DFT results

titanium disilicide (Cmcm, orthorhombic), germanium diffusing by the vacancy mechanism, substituting for Si, with an Si vacancy partner, cell setting a < c < b
functional: PBEsol on r2SCAN geometries
remark: not checked against measurements; activation energies built on it missed their lab check
migration energy in the (010) plane: 0.88 eV
upper limit on the migration energy for diffusion in all three dimensions: 2.00 eV
highest saddle-point energy for solute jumps, relative to the most stable solute–vacancy pair: 0.68 eV

AlIr (Pm3̄m, cubic), titanium diffusing by the vacancy mechanism, replacing iridium, with an iridium-site vacancy as its partner
functional: RPBE on r2SCAN geometries
remark: not checked against measurements; an upper bound; activation energies built on it missed their lab check
Em (3D): 4.37 eV
highest saddle-point energy for solute jumps, relative to the most stable solute–vacancy pair: 2.17 eV

ditantalum nitride (P3̄1m, trigonal), indium diffusing by the vacancy mechanism, replacing tantalum, with a tantalum-site vacancy as its partner
functional: optB86b-vdW on r2SCAN geometries
remark: not checked against measurements; activation energies built on it missed their lab check
migration energy in the (001) plane: 3.87 eV
upper limit on the migration energy for diffusion in all three dimensions: 4.32 eV
highest saddle-point energy for solute jumps, relative to the most stable solute–vacancy pair: 0.90 eV

cubic scandium(III) oxide, aluminum diffusing interstitially, path: the lowest for long-range travel, charge +3
functional: r²SCAN
remark: not checked against measurements
migration barrier: 1.69 eV

diffusion of the F interstitial or interstitialcy along the (10-12) twin boundary in WC-type TaN
functional: RPBE
remark: not checked against measurements; may depend on the cell's width
migration energy along [101̄1̄]: 3.48 eV
migration barrier along the easiest direction, referenced to bulk: -1.73 eV
migration barrier in the easiest direction minus the bulk's, plus the segregation energy: -4.90 eV

diffusion of the pair of substitutional Cl and a vacancy on Cu sites in bulk θ-CuAl2
functional: GGA-PBEsol
remark: not checked against measurements; the defect's lowest form includes an antisite, and might come apart; a path might leave an antisite behind
migration energy: 1.33 eV

tantalum metal (Im3̄m, cubic), lithium diffusing by the vacancy mechanism, replacing tantalum, with a tantalum-site vacancy as its partner
functional: RPBE on r2SCAN geometries
remark: not checked against measurements
Em (3D): 0.80 eV
highest saddle-point energy for solute jumps, relative to the most stable solute–vacancy pair: 0.38 eV
vacancy–solute binding energy, positive for attraction: 0.25 eV

Ti2N (P42/mnm), Ga migration by the interstitial mechanism
functional: r²SCAN
remark: not checked against measurements
migration energy along [001]: 0.07 eV
Em (3D): 2.33 eV
solution energy at the highest saddle point, relative to bulk Ga: 4.01 eV

rutile germanium oxide, molybdenum diffusing interstitially, path: the lowest for long-range travel along one line, charge +2
functional: GGA-PBEsol
remark: not checked against measurements
migration barrier: 1.84 eV

Ta2AlC (P63/mmc), Re migration by the interstitial mechanism
functional: r²SCAN
remark: not checked against measurements
migration energy in the (001) plane: 1.24 eV
upper limit on the migration energy for diffusion in all three dimensions: 8.98 eV
solution energy at the highest saddle point, relative to bulk Re: 3.43 eV

VN (P-6m2), Ta migration by the vacancy mechanism, on V's site, paired with a vacancy of V
functional: PBEsol on r2SCAN geometries
remark: not checked against measurements; activation energies built on it missed their lab check
migration energy in the (001) plane: 3.24 eV
upper limit on the migration energy for diffusion in all three dimensions: 3.75 eV
highest saddle-point energy for solute jumps, relative to the most stable solute–vacancy pair: 3.24 eV

diffusion of the interstitial C along the coincidence interface of RuAl(110) with Ti(0001), domain matching at 10:18 surface unit cells, 5.3° twist, Ti carrying strains of -2.2% and -4.2%
functional: r²SCAN
remark: this method missed its lab check; an idealized interface; the defect probably lies lower away from the interface
migration energy along [001]: 1.28 eV
migration energy along [11̄0]: 1.28 eV
migration barrier along the easiest direction, referenced to bulk: -0.43 eV
migration barrier in the easiest direction minus the bulk's, plus the segregation energy: -2.02 eV

zinc-blende ZnS, chlorine diffusing interstitially, path: the lowest for long-range travel, charge +1
functional: HSE
remark: not checked against measurements
migration barrier: 0.74 eV

Ti₂CN (I4₁/amd, tetragonal), scandium diffusing by the vacancy mechanism, ordered compound, not a random alloy, X_Ti–V_Ti pair (X = migrating atom)
functional: r²SCAN
remark: not checked against measurements; activation energies built on it missed their lab check
Em (3D): 4.53 eV
highest saddle-point energy for solute jumps, relative to the most stable solute–vacancy pair: 4.38 eV

titanium monosilicide (Pnma, orthorhombic), cobalt diffusing by the vacancy mechanism, Ti-site substitution plus Ti vacancy, b < c < a cell convention
functional: optB86b-vdW on r2SCAN geometries
remark: not checked against measurements; activation energies built on it missed their lab check
migration energy along [010]: 3.14 eV
upper limit on the migration energy for diffusion in all three dimensions: 3.60 eV
highest saddle-point energy for solute jumps, relative to the most stable solute–vacancy pair: 1.35 eV

diffusion of the Si vacancy along the coincidence interface of Si-terminated CoSi2(111) with N-terminated wurtzite AlN(000-1), 9:13 coincidence cell, rotation angle 13.9°, AlN strained by 0.7% and 0.7%
functional: RPBE
remark: the same calculation in r2SCAN missed its lab check; an idealized interface
migration energy along [1̄01]: 1.70 eV
migration energy along [12̄1]: 1.70 eV
migration barrier along the easiest direction, referenced to bulk: 0.06 eV
migration barrier in the easiest direction minus the bulk's, plus the segregation energy: -1.73 eV